Simulation summary

[HISS] V_In + 2 H near the a-HfO2/a-In3GaZn2O8 interface, within non-crystalline In3GaZn2O8, 3.2 Å from interface no. 1 (remark: one site in one model; the glass itself may hold the carrier; includes a wider rearrangement of the stack; the same calculation in HSE06 missed its lab check): thermodynamic charge-state transition energy (+3/+2) measured from the valence band top of amorphous In3GaZn2O8 = 0.70 eV